First-principles data

1. h-BN (P63/mmc), Be on B's site next to C on N's site, at the measured lattice, charge +1, spin 1/2, about Cs symmetry, nucleus: B with 2 N at 1.43 to 1.44 Å and 1 C at 1.53 Å, 2.94 Å from the atom with the most spin, mean of 2 alike: PBEsol on HSE06 geometries isotropic hyperfine parameter a for ¹¹B 4.82 MHz, A_dip(¹¹B) (A∥ = A_iso + 2A_dip) -0.92 MHz, CQ(¹¹B) 3.71 MHz, Voronoi spin population of the atom 0.004 electrons